Simulation summary

Formula, Symmetry, Case, Functional, Remark, Theoretical E_gap [eV], observed
CuAgCdSnSe4, No. 82, -, SCAN, -, 0.00, -
scandium disilicide, No. 191, in the YSi2 lattice, PBEsol+SOC, -, 0.00, -
wurtzite ZnSe, P63mc, -, TPSS, -, 1.49, "band gap 2.8 eV (wurtzite, 0 K, direct)"
CsLi2AsBr6, No. 148, -, HSE, -, 3.92, -
Sc2AuAl3 intermetallic, No. 166, -, HSE03+SOC, -, 0.00, -
Al3BN2P2, P-4m2, -, WC, -, 0.29, -
YScCd, I4mm, -, LAK, -, 0.00, -
MgHf2Ir intermetallic, No. 225, -, GGA-PBEsol, -, 0.00, -
MgCuInS3 (magnesium copper indium sulfide), No. 8, -, evGW0@r2SCAN, -, 1.36, -
LiTi2As3 (lithium titanium arsenide), No. 115, -, HSE, -, 0.00, -
Cs2SrCaAs2, P-4m2, -, PBEsol+D3(BJ), -, 1.12, -
carbon disulfide, No. 167, 8 GPa, r2SCAN+rVV10, -, 1.77, -
Zn4TeSe3, No. 221, -, HSE, -, 0.00, -
Zn4SeTe3, No. 25, -, GGA-PBEsol, -, 0.99, -
YLuPSbO8, No. 119, in the YLuPAsO8 lattice, HISS, -, 6.33, -
WTaGeSi3, No. 8, -, SOGGA11, -, 0.00, -
SnGe4C, No. 156, -, r²SCAN, -, 0.00, -
Ag3CuAl6, P-3m1, -, r²SCAN, -, 0.00, -
Sr3CaO4 (strontium calcium oxide), No. 221, +1% uniaxial deformation along [001], RS-DDH, -, 5.61, -
AlGe2Sb, No. 122, -0.8% (001) biaxial strain, HISS, -, 1.03, -
CsKAuBi intermetallic, No. 40, -, HSE, -, 1.32, -
AlGa3N4 (aluminum gallium nitride), No. 38, -, HSE, -, 3.55, "Al0.25Ga0.75N (alloy): optical gap 4.2 eV (film, nanostructure, 10 K, approximate absorption edge, waveguide layer in GaN quantum dot heterostructure, photoluminescence excitation)"
InAl5As3P3, No. 156, -2% (0001) biaxial strain, DD-r2SCANH, -, 1.25, -
cadmium selenide, No. 136, +3.6% shear deformation between [110] and [001], HSE12, -, 1.91, "unstrained CdSe (hexagonal, P63mc): band gap 1.74 eV"
Sr3SbBr3, No. 221, -, HSE, -, 2.28, -
LiGeTaO5, No. 15, -, GGA-PBEsol, -, 3.43, -
YNi2GeAs, No. 42, -, MS-B86bl, -, 0.00, -
bismuth niobate, No. 15, +2% (001) biaxial strain, DFT-LDA, -, 2.72, unstrained BiNbO4 (phase not stated): band gap 2.6 eV
Rb2NaAuO (rubidium sodium gold oxide), No. 123, -, r2SCANh, -, 1.53, -
Au2SbAsS4, No. 1, -, HSE, -, 1.78, -
Pt3Zn intermetallic, No. 123, -, r2SCAN+rVV10, -, 0.00, -
Ru2Co3Ag intermetallic, No. 123, -, HSE, doubtful: it relaxed to a cell whose proportions differ from the given one's by over 8%, 0.00, -